Mg6CdZnO8 (C2/m), +2.25% uniaxial strain along [100]; PBE; calculated bandgap energy: 2.40 eV
I3In4Sb3 (P2/m, #10), (001) plane strained biaxially by -2.25%; optB86b-vdW (remark: doubtful: it includes the strain energy of another functional's geometry); strain-induced change in total energy: 8.793 meV/atom